When the N_{O}–In_{Hf} complex in monoclinic hafnia (charge +3, spin 1/2, on the O site with 3 Hf at a mean 2.08 Å, about C1 symmetry, nucleus: Hf with 7 O at 2.02 to 2.24 Å and 1 N at 2.58 Å, 2.58 Å from the atom with the most spin) is calculated with PBEsol on HSE06 geometries, the Voronoi spin population of the atom is 0.005 electrons.
When the P_{C}–Mg_{Si} complex in 4H-silicon carbide [P6₃mc] (4H polytype, charge +1, spin 1, on the quasi-cubic site of C and the quasi-cubic site of Si, about Cs symmetry, nucleus: C with 4 Si at 1.87 to 1.90 Å, 2.84 Å from the atom with the most spin, mean of 2 alike) is calculated with r2SCAN on HSE06 geometries, the Voronoi spin population of the atom is 0.078 electrons.